Simulation summary

HfGeN2O (I4mm) / PBEsol / elastic constant C44 17.50 GPa / Poisson's ratio νH in the Hill approximation 0.394
tetragonal Pt3P2 (P-4m2) / BEEF-vdW / heat of formation -0.22 eV atom⁻¹
tetragonal Tl3CuAs2Se2 (P-4m2) / PBEsol / calculated electronic band gap 0.00 eV
cubic SrBaGe (F-43m) / LDA / wavenumber of the lowest-lying optical phonon at the Brillouin zone centre (negative if imaginary) 97.86 cm^-1
rhombohedral ordered In0.8Ga0.2Sb0.6As0.4 (R3m) / PET-MAD-S 1.6 (machine-learned potential) / Hill shear modulus 23.25 GPa / aggregate Young's modulus Y (VRH) 60.13 GPa / elastic constant C11 83.69 GPa / elastic constant C12 31.76 GPa / elastic constant C13 27.88 GPa / elastic constant C33 93.87 GPa
rhombohedral SnCu4P10 (R3m) / HSE12s+SOC / calculated smallest valence-to-conduction band gap at the same k-point 1.502 eV
monoclinic Al2Ni (P2_1/m) / r2SCAN / volume 13.3 Å³ per atom
chalcopyrite ZnGeP2 / HSE06 / heat of formation -0.27 eV atom⁻¹ [experiment: formation enthalpy -96.7 kJ/mol]
hexagonal YHBr2 (P6_3/mmc) / PET-MAD-S 1.6+D3(BJ) (machine-learned potential) / elastic constant C44 7.16 GPa / Poisson's ratio νH in the Hill approximation 0.227
Ba3Zn2P4 (C2/m) / vdW-DF3-opt2 / volume 25.4 Å³ per atom
monoclinic SnLi2Na2O4 (C2/m) / r2SCAN / calculated electronic band gap 2.81 eV
hexagonal InRh3CaGe (P-6m2) / r2SCAN / crystal density 8.006 g cm⁻³ / average nearest-neighbour interatomic distance 2.653 angstrom / a 5.767 angstrom / c-axis length 3.862 angstrom / ⟨d⟩ from the In site to its 6 NNs 2.605 angstrom
cubic InIrMn2 (F-43m) / HSE06 (remark: not the ground state) / volume 16.3 Å³ per atom
K3RbGe2As4 (Cm) / HSE06 / mean interatomic distance between germanium and its 4 nearest neighbouring atoms 2.460 angstrom
tetragonal Rh2WMg (P4/mmm), (100) in-plane biaxial strain of +1.5% / r2SCAN+SOC (remark: doubtful) / strain energy per atom 6.274 meV atom⁻¹
cubic In2ZrY (Fm-3m) / rev-vdW-DF2 / mean density of states in a window of roughly ±0.2 eV centred on EF 1.251 states/eV per atom / mean Fermi speed 2.789 10⁵ m/s
tetragonal ZnSrAsF (P4/nmm) / PBEsol / B0 60 GPa
trigonal PtK2C2 (P-3m1) / PBEsol / volume 23.2 Å³ per atom
cubic Al2PdF6 (Fm-3m) / PBEsol (remark: doubtful: two programs disagree under PBEsol; without LO-TO splitting) / highest phonon wavenumber at q = 0 (without LO–TO splitting) 582 cm^-1
cubic AlCu2Ti (Fm-3m) / optB88-vdW / mean density of states in a window of roughly ±0.2 eV centred on EF 0.447 states/eV per atom / mean Fermi speed 4.734 10⁵ m/s
scheelite-type WBaO4 (I4_1/a) / DD-PBE0 / calculated smallest valence-to-conduction band gap at the same k-point 7.665 eV
rhombohedral GaLaO3, at 15 gigapascals / r2SCAN / a 5.418 angstrom / c-axis length 13.04 angstrom / crystal density 7.714 g cm⁻³ / average nearest-neighbour interatomic distance 2.023 angstrom / minimum first-shell coordination distance d_min of O 1.930 angstrom / longest O–neighbour distance in the first coordination sphere 1.930 angstrom [experiment: GaLaO3 (high-temperature, LaAlO3 type, R-3c) at ambient pressure: a = 5.579, c = 13.54 Å (high-temperature phase, hexagonal axes); GaLaO3 (perovskite, Pnma) at ambient pressure: density 7.208 g/cm³ (from unit-cell volume)]
tetragonal SnInAg (P4_2/mmc) / PET-MAD-S 1.6 (machine-learned potential) (remark: without LO-TO splitting) / highest phonon wavenumber at q = 0 (without LO–TO splitting) 145 cm^-1
cubic PbRhTiLi (F-43m), at 5 gigapascals / PBEsol / wavenumber of the lowest-lying optical phonon at the Brillouin zone centre (negative if imaginary) 176.3 cm^-1 / mean clamped-ion dielectric constant 22.08 / direction-averaged n(0) 4.699 / birefringence (ne − no) 0.000